Calculated properties

Ag4PtAu (P-3m1), 4 + 4 superlattice | PET-MAD-S 1.6 (machine-learned potential) | volume: 17.0 Å3/atom
C15 TiCo$_2$ | DFT-r2SCAN | formation energy from the elements: -0.15 eV/atom
VB (Pnma, No. 62) | TPSS (remark: doubtful: it includes the strain energy of another functional's geometry) | formation energy from the elements: -0.89 eV/atom [experiment: VB (Cmcm): formation enthalpy = -138.49 kJ/mol, or -0.71768 eV/atom (298 K)]
MnCu$_4$ZnGa$_2$ (P4/mmm, No. 123) | HISS | theoretical band gap E$_g$: 0.00 eV
CeCuOS (P4/nmm) | SCAN+rVV10 | net magnetic moment μ: 0.25 μ_B/atom
Au2MnRhS4 (P2), 1 + 1 superlattice | optPBE-vdW (remark: doubtful: it includes the strain energy of another functional's geometry) | formation energy from the elements: -0.40 eV/atom
CeAuSi (P6$_3$mc, No. 186) | DFT-PBEsol | volumetric mass density: 9.552 g cm⁻³ | mean nearest-neighbour (NN) spacing: 2.699 Å | unit cell dimension a: 4.266 Å | c: 8.057 Å | mean bond length at the Si site for 3-fold coordination: 2.463 Å
TaAu$_4$Ag (P4/mmm, No. 123) | TPSS (remark: doubtful: it includes the strain energy of another functional's geometry) | formation energy from the elements: -0.07 eV/atom
zircon-type YCrO$_4$ | DFT-r2SCAN | formation energy from the elements: -2.82 eV/atom
Nb2Ir2SiGe (P-6m2) | DFT-PBEsol | θ$_D$ from elastic constants: 398.5 K
HfRuGe (Pnma) | DFT-r2SCAN | formation energy from the elements: -0.76 eV/atom
TiTaMo$_4$ (F-43m, No. 216) | DFT-PBEsol | formation energy from the elements: 0.02 eV/atom